compound & space group & method & formation energy from the elements [eV per atom] & lab value \\
\hline
θ-Al$_{2}$Cu & I4/mcm & r2SCAN+rVV10 & -0.2 & formation enthalpy -40.2 kJ/mol (θ) \\